- W2Re3S6Se4 [Cm], at 8 GPa: LAK density of states within about 0.4 eV of the Fermi level 0.260 states/eV per atom
- MoWRh₂Co₄ [No. 38]: vdW-DF-cx density of states within about 0.2 eV of the Fermi level 0.814 states/eV per atom, spin polarisation near the Fermi level -0.45 %, largest spin moment on one atom 0.378 μB
- Ga₂AlB₂P₅ [No. 160], R3m order with 29% unlike pairs: GAM (remark: doubtful: it includes the strain energy of another functional's geometry) energy relative to the R3m order with 14% unlike pairs 7.630 meV/atom
- PbMgSeTe [No. 10]: r²SCAN electron effective mass 0.22 electron masses
- Cs₂LiOsC₆N₆ [No. 225]: LDA (remark: doubtful: the smearing may have much effect on the result) magnetic moment 0.00 μB per atom
- Fe₄STe₃ [No. 99], +1.5% biaxial strain in the (001) plane: HSE06 theoretical band gap 0.00 eV
- NaMg₂AlSe₄ [No. 121]: SG4 elastic constant C13 36.65 GPa, elastic constant C33 30.68 GPa, elastic constant C44 20.00 GPa, Poisson's ratio (Hill average) 0.367, longitudinal speed of sound in a polycrystal 3.812 km/s, transverse speed of sound in a polycrystal 1.745 km/s
- Ir₄Mn [No. 12], at 8 GPa: PBEsol longest distance from Mn to its first shell of neighbours 2.671 Å, change in volume -2.247 %
- TiWRu3Co2Ni [I212121], at 8 GPa: r²SCAN volume 12.4 Å³ per atom
- Sn₃Hg₃S₂Te₄ [No. 6]: MACE-MPA-0 (machine-learned potential) lowest optical phonon at the zone centre (negative if imaginary) -63.50 cm⁻¹
- In₃GaAl₂As₆ [No. 8], -1.2% biaxial strain in the (001) plane: HSE06 theoretical band gap 1.28 eV
- Mg5Se4Te [I4/mmm]: PBEsol volume 21.4 Å³ per atom